Calculated properties

compound; case; theory; remark; result
HF adsorbed on NiSi(111) exposing both Ni and Si atoms; -; r2SCAN+rVV10//rev-vdW-DF2; the same calculation in rev-vdW-DF2 missed its lab check on binding energies; "harmonic free energy of adsorption at 10 Pa (200 °C) 0.66 eV; harmonic free energy of adsorption at 10 Pa (300 °C) 0.85 eV; harmonic free energy of adsorption at 10 Pa (400 °C) 1.04 eV"
OSG (SiCOH) with two methyl groups per three Si atoms (modeled as Si27C18O45H54); reaction Si-CH3 + NH3 → Si-NH2 + CH4 of one molecule with one Si-CH3 bond, one bond chosen for product stability, 1.83 Å long, coordination 3 O + 1 C at the attacked Si and 3 H + 1 Si at the leaving C, angles to the bond at that C 110°, 111°, 113°; rev-vdW-DF2 on r2SCAN+rVV10 geometries; "barely checked against measurements; the glass is a bond-switching model; probably about 0.2 eV too low, to judge by coupled cluster on molecules"; "transition-state energy (relative to the free gas and the empty glass) 1.94 eV; activation barrier (from the molecule's lowest state beside the bond) 2.14 eV"
diamond cubic silicon; O at an interstitial site neighboring a Si vacancy, charge +1, spin 1/2, about C2v symmetry, nucleus: Si with 4 Si at 2.35 to 2.37 Å, 3.63 Å from the atom with the most spin, mean of 4 alike; DD-PBE0 on HSE06 geometries; -; net spin on the atom (in its Voronoi cell) 0.017 electrons
a-In-Ga-O (cation ratio In:Ga = 3:1); O atom (bonded to 1 In and 2 Ga at 1.82 to 2.25 Å), quenched sample no. 2, free of defects; r2SCAN with semicore states; "such values missed their lab check; a learned potential made the glass"; quadrupole coupling C_Q of ¹⁷O 5.28 MHz